Q: What does PET-OMat-S (machine-learned potential) give for the Bi(Nb) defect in D022 NbAl3 (1 in 9)?
A: The ΔE_sub is 4.93 eV.

Task: estimate the PET-OMAD-S (machine-learned potential) result for Ta3NbC4 (Pm-3m).
Answer: average volume per atom 11.0 Å³/atom

Task: estimate the HSE06 result for Cs2BaZnCdS4 (Cm).
Answer: D_calc 4.125 g/cm³, mean NN distance 2.749 Å, a-axis lattice constant 16.83 Å, cell length b 4.310 Å, c-axis lattice parameter 8.457 Å and lattice parameter β (conventional cell) 111.4 deg

Q: What does N12 give for the Pb(As) defect (site 1 of 2) in TaNbAsP (Cc) (1 in 8)?
A: The computed energy gap between occupied and unoccupied states is 0.000 eV.

Q: What does SCAN give for a neutral Sn vacancy in CrSnO2 (R-3m) (28-atom cell, from the pure elements) (remark: doubtful: it includes the strain energy of another functional's geometry)?
A: The defect formation enthalpy ΔHf is 0.31 eV.

Task: estimate the HSE06 result for a (110)-oriented surface of Ta5W4Pt (P4/mmm) (4.6 Å film) (remark: doubtful: it includes the strain energy of another functional's geometry).
Answer: surface energy 2.96 J/m2

Q: What does PBEsol give for La3Sb2S (P-3m1)?
A: The DOS near EF (about ±0.4 eV) is 0.357 states/eV per atom.

Task: estimate the PBEsol result for Sr6ZrO8 (Fm-3m).
Answer: me* 0.65 mₑ